{"compound": "Sn2GeSi3N8", "space_group": "R3m", "system": "neutral N vacancy defect (next to 1 Ge and 3 Si), 28-atom cell, from the pure elements", "method": "MACE-MPA-0+D3(BJ) (machine-learned potential)", "formation energy [eV]": 3.1}
{"compound": "orthorhombic PdSi", "system": "(110) surface plane, 7.3 Å film", "method": "DFT-PBEsol", "work function φ [eV]": 4.7}
{"compound": "InGa3Se4", "space_group": "Pmm2", "system": "I-on-Se substitution (site 2 of 4), 1 in 16", "method": "r²SCAN+D3(BJ)", "substitution energy [eV]": 1.5}
{"compound": "CrCuAl", "space_group": "P4/nmm", "system": "neutral Cu vacancy defect, 24-atom cell, from the pure elements", "method": "r²SCAN+rVV10", "formation energy [eV]": 1.0}
{"compound": "CdZn4Se2Te3", "space_group": "R3m", "system": "(11-20) surface plane, 4.2 Å film", "method": "DFT-HSE06", "surface energy [J/m²]": 0.2}
{"compound": "Ti2Ir2In", "space_group": "P4/mbm", "system": "neutral Ir vacancy, 40-atom cell, from the pure elements", "method": "optB88-vdW", "remark": "doubtful: it includes the strain energy of another functional's geometry", "formation energy [eV]": 2.2}
{"compound": "SrWO4", "space_group": "P2/c", "method": "DFT-PBEsol", "atomic volume [Å³/atom]": 14}
{"compound": "YPdAuAg", "space_group": "I-4m2", "system": "(100) surface plane, 6.2 Å film", "method": "MS1", "DOS within ~0.2 eV of EF [states/eV per atom]": 0.716}
{"compound": "Al5S8", "space_group": "F-43m", "system": "(001) surface plane, 4.9 Å film", "method": "DFT-HSE06", "remark": "doubtful: it includes the strain energy of another functional's geometry", "surface energy [J/m²]": 0.1}
{"compound": "Cs2UO4", "space_group": "Cmmm", "system": "neutral U vacancy defect, 28-atom cell", "method": "SCAN+rVV10", "calculated E_LUMO − E_HOMO [eV]": 0.044}
{"compound": "La2ScRh4Ge3", "space_group": "C222", "system": "As substituting for Ge (5-fold site), 1 in 9", "method": "HSE12s", "DOS within ~0.4 eV of EF [states/eV per atom]": 0.444}
{"compound": "SrMnSi", "space_group": "P4/nmm", "system": "(100) surface plane, 3.9 Å film", "method": "DFT-HSE06", "remark": "doubtful: it includes the strain energy of another functional's geometry", "surface energy [J/m²]": 0.9}